Computed values

gaseous InH(OtBu), name: (tert-butoxo)hydridoindium by G0W0@ωB97X-D3(BJ)//ωB97X-D3(BJ) (remark: not checked against measurements) => E_B of occupied level 13 (numbered from the HOMO, degenerate levels grouped) 18.0 eV, E_B of occupied level 14 (numbered from the HOMO, degenerate levels grouped) 22.3 eV, E_B of occupied level 15 (numbered from the HOMO, degenerate levels grouped) 23.9 eV, E_B of occupied level 16 (numbered from the HOMO, degenerate levels grouped) 24.5 eV, E_B of occupied level 17 (numbered from the HOMO, degenerate levels grouped) 24.9 eV, E_B of occupied level 18 (numbered from the HOMO, degenerate levels grouped) 29.5 eV
gaseous Ni(CO)2(SMe2), name: dicarbonyl(dimethyl sulfide)nickel by G0W0@ωB97X-D3(BJ)//ωB97X-D3(BJ) (remark: not checked against measurements) => E_B of occupied level 13 (numbered from the HOMO, degenerate levels grouped) 15.2 eV, E_B of occupied level 14 (numbered from the HOMO, degenerate levels grouped) 15.3 eV, E_B of occupied level 15 (numbered from the HOMO, degenerate levels grouped) 15.9 eV, E_B of occupied level 16 (numbered from the HOMO, degenerate levels grouped) 16.0 eV, E_B of occupied level 17 (numbered from the HOMO, degenerate levels grouped) 18.4 eV, E_B of occupied level 18 (numbered from the HOMO, degenerate levels grouped) 20.3 eV